Simulation summary

With N12, we obtain for a neutral S-on-Se antisite (site 1 of 7) in ZrSn3SSe7 in P1 (24-atom cell, from the pure elements) (remark: doubtful: it includes the strain energy of another functional's geometry) a formation energy of -0.18 eV.

With r2SCAN, we obtain for a neutral missing Mn atom (VMn) in manganous oxide in #166 (in-plane strain: -3.6% biaxial, plane: (0001), cell size: 28 atoms, μ_O at the O-rich limit) (remark: doubtful: it includes the strain energy of another functional's geometry) a formation energy of -2.32 eV.

Calculations on a neutral Al vacancy (6-fold site) in NiAl2O4 in Imma (28-atom cell, from the pure elements) with HSE06 (remark: doubtful: it includes the strain energy of another functional's geometry) yield a formation energy of 12.04 eV.

With HSE06, we obtain for a neutral missing Ge atom (VGe) in AlZn2BaGe in #107 (25-atom supercell, referenced to the pure elements) (remark: doubtful: it includes the strain energy of another functional's geometry) a formation energy of 1.90 eV.

With HSE06, we obtain for a neutral missing Sr atom (VSr) (next to 6 Au, 3 Ga and 3 Mg) in Ga2Au4Mg2Sr3 in #164 (44-atom supercell, referenced to the pure elements) (remark: doubtful: it includes the strain energy of another functional's geometry) a formation energy of 2.11 eV.

With OFR2, we obtain for a neutral missing Te atom (VTe) (next to 3 Cd and 3 Sn) in SnCd4S3Te2 in #8 (30-atom supercell, referenced to the pure elements) (remark: doubtful: it includes the strain energy of another functional's geometry) a formation energy of 1.48 eV.

With GAM, we obtain for neutral W on the Co site (WCo) in monoclinic double perovskite strontium cobalt tungstate (40-atom supercell, referenced to the pure elements) (remark: doubtful: it includes the strain energy of another functional's geometry) a formation energy of 0.28 eV.

With PBEsol, we obtain for neutral Y on the Sc site (YSc) (site 2 of 2) in ScYN2 in #10 (24-atom supercell, referenced to the pure elements) a formation energy of 0.63 eV.